Calculated properties

crystal	space group	system	method	result
Ba3SrSb2O9	P-1	interstitial H	HSE06	trap level Et − Ev (+1/-1) 3.72 eV; trap depth Ec − Et (+1/-1) 1.41 eV
Ba2CoO4	Pnma	(1 0 0) surface, O (out of BaO) termination above Ba (out of BaO) and Ba, from the bulk band edges	r2SCAN+U	ionization energy 3.92 eV